Simulation summary

CdHg4STe4 in No. 44 was studied in PET-OMat-S (machine-learned potential) (remark: without LO-TO splitting), where its highest phonon wavenumber at q = 0 (without LO–TO splitting) equals 211 1/cm.
A (1 0 0)-oriented surface of intermetallic Co2PtNi in No. 139 (slab thickness = 3.6 Å) was studied in r²SCAN, where its γ_surf equals 2.26 J/m2.